Computed values

* Os2Fe4GaSn (Amm2), +2.4% biaxial strain in the (010) plane: PBEsol longest distance from Os to its first shell of neighbours 2.862 Å, strain normal to the (010) plane -1.792 %